Simulation summary

According to PBEsol on rescaled r²SCAN geometries, the substitutional-interstitial Ti-B pair (Ti on the Mo site) in Mo (Im3̄m) (108-site cell, d_pair = 4.81 Å, 1 host neighbor in common, CN(B–Mo) = 6) (remark: not checked against measurements; the interaction reaches far, so further shells and periodic images may matter) has a binding energy (positive if they attract) of 0.084 eV.